According to HSE06+BSE, sodium metaborate (NaBO$_{2}$) [C2/c, #15] (on the lattice of AgBO2) has a binding energy of the lowest zero-momentum exciton of 1.446 eV and a n at 589 nm including e–h interaction of 1.538. In the lab, unstrained NaBO2 (R-3c) shows a refractive index of 1.57 (at 589 nm, middle principal value).

According to GGA-PBEsol, HfNbTa$_{2}$Ge$_{2}$ [Cmcm, #63] has a shear sound speed (polycrystalline) of 2.274 km s⁻¹ and a Debye temperature (elastic) of 293.3 K.

According to HSE12s, Ta$_{2}$V$_{4}$CN$_{2}$ [C2, #5] (on the lattice of Ta2Nb4CN2) has a computed band-gap energy of 0.0 eV.

At the HSE03 level, silicon diselenide (SiSe$_{2}$) [I$\bar{4}$2d, #122] shows a computed band-gap energy of 3.2 eV. In the lab, SiSe2 (phase not stated) shows a band gap of 2.4 eV.

At the HSE level, delafossite AgInO2 [R-3m] (-3% uniaxial strain along [11-20]) shows a computed band-gap energy of 1.6 eV. In the lab, unstrained AgInO2 (α, delafossite, R-3m) shows a band gap of 1.9 eV.

According to DSH+SOC, NaSnIrH$_{6}$ [P3m1, #156] has a computed band-gap energy of 2.7 eV.

At the GW (G0W0@HSE06) level, Mg$_{3}$S$_{2}$Se [Immm, #71] shows a computed minimum vertical band gap of 3.904 eV.

According to GGA-PBEsol, Mn$_{3}$FeAl$_{4}$ [P4/mmm, #123] (+3% biaxial strain in the (110) plane) has a total magnetic moment per atom of 0.8 Bohr magnetons per atom.